compound  space group  system  method  remark  result
orthorhombic BiInO4  Cmcm  on the lattice of InVO4  HSE06  -  theoretical smallest valence-to-conduction band gap at the same k-point 1.766 eV
rhombohedral AgCN  R3m  +0.5% biaxial strain in the (11-20) plane  HSE06+D3  -  theoretical E_gap 4.7 eV
hexagonal PbGa5Sr5  P-6m2  -  WC  doubtful: it includes the strain energy of another functional's geometry  formation enthalpy -0.5 eV per atom
triclinic TiHfTe4  P-1  -  r2SCAN+D3(BJ)  -  V/N 29 A^3/atom
V2Ir3Cd  P4/mmm  -  PET-OMAD-S (machine-learned potential)  -  arithmetic mean of the Voigt and Reuss shear moduli 74.46 GPa; Hill-averaged Young's modulus 201.0 GPa; C11 367.3 GPa; C12 101.4 GPa; C13 198.4 GPa; C33 274.2 GPa
hexagonal Ne  P6_3/mmc  at 1.5 GPa  PET-OMat-S+D3(BJ) (machine-learned potential)  doubtful: it relaxed to a cell whose proportions differ from the given one's by over 8%  V/N 17 A^3/atom
tetragonal NbLi3O4  I-42m  -  RPA@r2SCAN  doubtful: it includes the strain energy of another functional's geometry  formation enthalpy -2.5 eV per atom
monoclinic Al6Ir3Co3Ta4  C2  -  PET-OMat-S (machine-learned potential)  -  formation enthalpy -0.4 eV per atom